Computed values

At the r2SCAN level, N replacing O near the amorphous SiO$_{2}$/amorphous InGaZnO$_{4}$ interface (structural model 2) (distance from interface 2 into the amorphous InGaZnO$_{4}$: 3.5 Å) (remark: one site in one model; shallow levels aren't counted; a charge that is stable in HSE06 wasn't tried in r2SCAN) shows a thermodynamically stable charge state with E$_{F}$ at the valence band maximum of amorphous InGaZnO$_{4}$ of 0.00 e and an equilibrium charge state at E$_{F}$ = E$_{C}$ in a-InGaZnO$_{4}$ of -1 e. According to HSE06, substitutional N on an O site near the amorphous Al$_{2}$O$_{3}$/amorphous InGaZnO$_{4}$ interface (distance from interface 1 into the amorphous InGaZnO$_{4}$: 6.5 Å) (remark: one site in one model; shallow levels aren't counted; includes a wider rearrangement of the stack; a lower state of another sort isn't counted; its depth differs with its charge) has a thermodynamically stable charge state with E$_{F}$ at the valence band maximum of amorphous InGaZnO$_{4}$ of 7 e.